DFT (r2SCAN) predicts that an O atom (neighbours Zn at 2.01 Å (which has 4 O), In at 2.11 Å (5 O), In at 2.11 Å (6 O); 2.48 Å from the defect) at an O vacancy with one H 3.8 Å away (charge -1; as H on metal; the missing O was bonded to 3 In and 1 Zn; the metals nearest to the vacant site are Zn at 1.8 Å, In at 1.8 Å, In at 2.2 Å, Zn at 2.9 Å and In at 3.2 Å) in a-In-Zn-O (cation ratio In:Zn = 2:1) (remark: such values missed their lab check; a learned potential made the glass; it may ionize in a larger cell; metals trap two of the electrons, and in HSE06 such forms are almost never as stable as charge +1; the sign means little, as η is near 1) has a ¹⁷O NMR quadrupolar coupling parameter C_Q of -3.82 MHz and a quadrupolar asymmetry of 0.95.
r2SCAN+rVV10//rev-vdW-DF2 predicts that HI on the Al-terminated (10-11) surface of Ni2Al3 (remark: the same calculation in rev-vdW-DF2 missed its lab check on binding energies; some starts fell apart, so it may be short-lived) has a free energy of adsorption with harmonic vibrational contributions at 200 °C and 10 Pa of 0.63 eV, a free energy of adsorption with harmonic vibrational contributions at 300 °C and 10 Pa of 0.85 eV and a free energy of adsorption with harmonic vibrational contributions at 400 °C and 10 Pa of 1.05 eV.